tetragonal As1 Bi1 O1 Sr4 (space group No. 107) | r²SCAN | electronic permittivity by r2SCAN: 7.35
double perovskite strontium aluminum tantalate | r²SCAN | electronic permittivity by r2SCAN: 4.02
orthorhombic Cu3 S2 Se2 Ta1 (space group No. 35) | r²SCAN | electronic permittivity by r2SCAN: 6.22
tetragonal zinc beryllium telluride ZnBe3Te4 (space group No. 121) | r²SCAN | electronic permittivity by r2SCAN: 7.13
sulvanite-type copper tantalum selenide | r²SCAN | electronic permittivity by r2SCAN: 6.80
beta-indium(II) selenide (space group No. 194) | r²SCAN | electronic permittivity by r2SCAN: 7.08 [experiment: electronic permittivity 6.7 (β, in the basal plane, 298 K, Lorentz oscillator reflectance fit)]
ferroelectric lead bismuth niobate | r²SCAN | electronic permittivity by r2SCAN: 5.83
tetragonal Ba1 Li2 Si1 Te4 (space group No. 121) | r²SCAN | electronic permittivity by r2SCAN: 5.97
tetragonal ordered ZnTe0.8Se0.2 (space group No. 82) | r²SCAN | electronic permittivity by r2SCAN: 7.62